[r2SCAN meta-GGA] CsH2F3 [P2_12_12_1, no. 19]: bulk modulus K = 11 GPa